Simulation summary

[DFT (LDA)] BiCu₃O₆Y₂ (No. 12): hole conductivity effective mass (directional harmonic mean) = 1.833 m0
[MS0] (112̄0)-oriented Hg₂MgTe₅Zn₂ surface (No. 160), 4.5 Å thin film (remark: doubtful: it includes the strain energy of another functional's geometry): surface energy = 0.19 J/m2
[DFT-PBEsol] (110)-oriented AgInLaMg surface (No. 216), 12.9 Å thin film: density of states N(E) averaged over approximately EF ± 0.2 eV = 0.582 states/eV per atom
[r²SCAN+D3(BJ)] AlCl₃ (aluminium trichloride) (No. 148), 2D sheet, 3-layer slab: cleavage energy = 0.20 J/m2
[DFT-HSE06] BaCa3Pd8 (P3m1), neutral Ca-on-Pd antisite (site 1 of 4), 36-atom cell: density of states N(E) averaged over approximately EF ± 0.4 eV = 0.274 states/eV per atom
[DFT-r2SCAN] Co₃TaTi₄ (No. 123): volume per atom = 14.0 A^3/atom
[DFT-HSE06] AgCuInSc (No. 216): density of states N(E) averaged over approximately EF ± 0.2 eV = 0.291 states/eV per atom, Fermi-surface average of vF = 7.332 10⁵ m/s
[r²SCAN+SOC] C₅HfTa₂V₂ (No. 160), neutral hafnium monovacancy (v_Hf), calculated in a cell of 40 atoms: density of states N(E) averaged over approximately EF ± 0.4 eV = 0.317 states/eV per atom
[DFT-PBEsol] (010)-oriented PbTe₂ surface (No. 58), 11.8 Å thin film: mean nearest-neighbor separation = 2.861 Å, slab thickness between the outermost nuclei = 8.762 Å, shortest interatomic contact = 2.731 Å
[DFT-r2SCAN] AlGa₂InSb₄ (No. 111), neutral aluminum monovacancy (V_Al), calculated in a cell of 32 atoms: average outward displacement of the defect's nearest neighbors = -0.256 Å, displacement d_max of the most displaced host atom = 0.324 Å
[rVV10] SSeW (No. 51), 2D sheet, 1-layer slab: ionization potential = 5.48 eV
[MACE-MPA-0 (machine-learned potential)] Si (elemental silicon) (No. 12), neutral interstitial oxygen (Oᵢ), 54-atom host supercell, chemical potentials taken from the elemental phases: formation energy = -3.30 eV